First-principles data

| compound | space group | case | method | remark | result |
|---|---|---|---|---|---|
| YSc3O6 | Ia-3 | N incorporated on the O sublattice (N_O) | hybrid DFT (HSE06) | - | luminescence band width at 300 K for capture of an electron by the defect with charge 0 0.69 eV |
| LaInTeO6(10-12) | P-31c | O termination above 2 O, from the bulk band edges | hybrid DFT (HSE06) | - | CBM depth below vacuum 3.4 eV |
| HfZrO4 (HZO) | Pc | O-F pair (O_i–F_O), chemically ordered alloy | hybrid DFT (HSE06) | F_O–O_i(-1) has rearranged away from the named sites | association energy for Fermi level in the middle of the gap (energy released on pairing) 0.98 eV |
| Sr5Sb3F(1 0 1) | I4/mcm | a half layer of Sr termination above Sb, from the bulk band edges | r²SCAN+rVV10 | - | CBM depth below vacuum 1.3 eV |
| Ti3AlC4(2 1 0) | Pm-3m | Ti2C2 termination above TiAlC2 and, on the other side, TiAlC2 termination above Ti2C2 | DFT (r2SCAN) | - | average surface energy of the two slab faces 2.49 J m⁻²; average tensile surface stress (τ_11 + τ_22)/2 1.5 N/m |
| gamma-magnesium orthogermanate | - | Li incorporated on the Mg sublattice (Li_Mg) | hybrid DFT (HSE06) | further charges may be stable | (0/-) acceptor level above the valence band 0.91 eV; (0/-) acceptor level below the conduction band 4.31 eV |
| BeO (beryllia) | - | interstitial N (N_i) diffusion, wurtzite, -3 charge state | CCSD(T) embedded in RPA+ | this method missed its lab check | E_m (3D) 3.03 eV |
| h-BTO | - | O vacancy (V_O), Wyckoff site 6h, x = 0.52, y = 0.04, z = 0.25, growth conditions giving the lowest defect formation energy | r²SCAN with HSE06 band edges | further charges may be stable; The perfect crystal gains by a distortion that a defect or a carrier set off in another calculation, so it is probably unstable at 0 K, and these numbers are for the undistorted form; Its formation energy is below zero at every Fermi level, so either the crystal takes up this defect in bulk, or a competing phase that would limit it isn't listed | defect formation enthalpy with the Fermi energy at midgap -3.53 eV |
| Ba8AgBi5(1 1 0) | I-4 | a half layer of Ag termination above Ba, from the bulk band edges | hybrid DFT (HSE06) | - | CBM depth below vacuum 2.3 eV |
| CoAs2O6 | P-31m | (10-11) surface, ending in half a plane of Co over O | r²SCAN+U | - | surface energy σ 1.1 J m⁻² |
| CoSi3P3(0 0 1) | P2_1 | P termination above SiP | DFT (r2SCAN) | - | energy separation of unfilled surface states below the conduction-band bottom 0.37 eV; direction-averaged surface stress (tensile positive) 1.6 N/m |
| SbOF3 | Immm | - | r²SCAN+rVV10 | - | area-normalized exfoliation energy 25.8 meV/Å^2; E_exf per atom 79 meV atom⁻¹; single-layer ionisation potential 9.72 eV |
| NiPtSi2 | P21/m | dilute Ga solute | DFT (r2SCAN) | it replaces Si | dissolution energy at saturation 0.13 eV; volume change of the host lattice 1.4 Å³ per solute atom |
| HgGa4Sb4Te | R3m | Si incorporated on the Ga sublattice (Si_Ga), on the 3a site, fractional coordinates 0, 0, 0.4 | hybrid DFT (HSE06) | - | (+/0) donor level above the valence band 0.57 eV; (+/0) donor level below the conduction band 0.00 eV |
| ZnSe (zinc(II) selenide) | - | interstitial La (La_i) diffusion, +3 charge state | RPA+ on HSE06's orbitals | this method missed its lab check | E_m (3D) 0.60 eV |
| Sr10Bi4O3(0 0 1) | I4/mmm | Sr2O termination above SrBi and, on the other side, SrBi termination above O | r²SCAN+rVV10 | - | average surface energy of the two slab faces 0.27 J m⁻²; average tensile surface stress (τ_11 + τ_22)/2 1.5 N/m |